Calculated properties

According to DFT-r2SCAN, the (112̄0) surface of trigonal BaSrZn₂SiSn (space group P3m1, No. 156) (8.9 Å film) has a calculated Eg of 0.4 eV.
According to DFT-HSE06, the (110) surface of Heusler HfPd2Sn (space group Fm-3m) (4.6 Å film) has a calculated Eg of 0.0 eV.
According to DFT-HSE06, bct Sn (space group I4/mmm) has a calculated Eg of 0.0 eV. In the lab, Sn (α) shows a band gap of 0.0 eV (300 K, direct).
According to DFT-PBEsol, the (0 1 0) surface of orthorhombic BaPb₄Se₅ (space group Immm, No. 71) (12.4 Å film) has a calculated Eg of 1.0 eV.
At the HSE12s level, the (1 1 0) surface of tetragonal FeCo₃Ga₂ (space group P4/mmm, No. 123) (8.0 Å film) shows a calculated Eg of 0.0 eV.
According to DFT-PBEsol, the (100) surface of RbMgBi (space group P4/nmm) (4.9 Å film) has a calculated Eg of 0.8 eV.
According to DFT-HSE06, tetragonal Zr₅Cu₂Al (space group I4/mmm, No. 139) has a calculated Eg of 0.0 eV.
At the DFT-HSE06 level, the (1 0 0) surface of tetragonal FeCoPt₄Ni₂ (space group I4/mmm, No. 139) (9.5 Å film) shows a calculated Eg of 0.0 eV.
At the HISS level, monoclinic Pb₃CdSeTe₃ (space group Cm, No. 8) shows a calculated Eg of 1.1 eV.
At the revM06 level, triclinic CuInSnTeSe₃ (space group P1, No. 1) shows a calculated Eg of 2.7 eV.
At the HISS level, monoclinic Ni₂GaS₃ (space group Cc, No. 9) shows a calculated Eg of 0.0 eV.
According to HSE03, a slab model of the (110) surface of MgMnAu₂ (about 9 Å thick) has a calculated Eg of 0.0 eV.
At the DFT-HSE06 level, tetragonal Cu₂Al₅ (space group I4/mmm, No. 139) shows a calculated Eg of 0.0 eV.
At the HSEsol level, the (0 1 0) surface of orthorhombic BaMg₂S₃ (space group Immm, No. 71) (5.2 Å film) shows a calculated Eg of 3.8 eV.
According to HISS+SOC, the (1 1 0) surface of tetragonal MgHfZrZn (space group P4mm, No. 99) (4.4 Å film) has a calculated Eg of 0.0 eV.
At the DFT-PBEsol level, the (1 1 0) surface of tetragonal HfTiCu (space group P4/nmm, No. 129) (8.6 Å film) shows a calculated Eg of 0.0 eV.
At the DFT-HSE06 level, cubic MnFeNiGa (space group F4̄3m, No. 216) shows a calculated Eg of 0.0 eV.
According to DFT-PBEsol, monoclinic Bi₄SiGeO₁₀ (space group Cm, No. 8) has a calculated Eg of 2.5 eV.
At the r2SCAN+SOC level, the (101̄0) surface of hexagonal La₃Pt₂CuIn₃ (space group P6̄2m, No. 189) (6.7 Å film) shows a calculated Eg of 0.0 eV.
According to DFT-HSE06, orthorhombic NbV₂C (space group Cmcm, No. 63) has a calculated Eg of 0.0 eV.
At the r2SCAN+rVV10 level, the (11-20) surface of La2CoAlO6 (space group R-3) (5.4 Å film) shows a calculated Eg of 0.7 eV.
According to HSEsol, tetragonal Sc₃Zn₂Ga (space group P4/mmm, No. 123) has a calculated Eg of 0.0 eV.
At the DFT-PBEsol level, the (1 0 1) surface of tetragonal Mg₂Zr₂Zn (space group I4/mmm, No. 139) (9.3 Å film) shows a calculated Eg of 0.0 eV.
At the DFT-PBEsol level, the (0 1 0) surface of orthorhombic TlCNS (space group Pbcm, No. 57) (16.7 Å film) shows a calculated Eg of 1.7 eV.
According to DFT-HSE06, the (100) surface of Ni2AuZn (space group Pmmn) (4.2 Å film) has a calculated Eg of 0.0 eV.
According to DFT-PBEsol, monoclinic Ta₂RuSi₂ (space group C2/m, No. 12) has a calculated Eg of 0.0 eV.
At the DFT-PBEsol level, a slab model of the (010) surface of Pt₅In (about 12 Å thick) shows a calculated Eg of 0.0 eV.
According to r2SCAN+D3(BJ), a two-dimensional structure of orthorhombic zirconium tetrafluoride (space group Ccce, No. 68) (3 layers) has a calculated Eg of 6.3 eV.
At the DFT-HSE06 level, a two-dimensional structure of monoclinic Zr₂WTiTe₈ (space group C2/m, No. 12) (2 layers) shows a calculated Eg of 0.0 eV.
According to DFT-r2SCAN, the (112̄0) surface of trigonal Zr₃MoAl₂N₂ (space group P3m1, No. 156) (6.4 Å film) has a calculated Eg of 0.0 eV.
According to DFT-r2SCAN, the (001) surface of InP (space group P42/mnm) (10.4 Å film) has a calculated Eg of 1.0 eV. In experiments on bulk InP (zinc blende, F-43m), the band gap is 1.34 eV (300 K).
According to DFT-HSE06, the (0 0 1) surface of orthorhombic Ta₅NbMo₆ (space group Immm, No. 71) (20.3 Å film) has a calculated Eg of 0.0 eV.